Computed values

With r2SCAN+rVV10, we obtain for Mo substituting for Ga in wurtzite GaAs in P63mc (1 in 18) a total magnetic moment per cell of 1 Bohr magnetons and a max. atomic spin moment m<sub>s</sub> of 0.768 Bohr magnetons.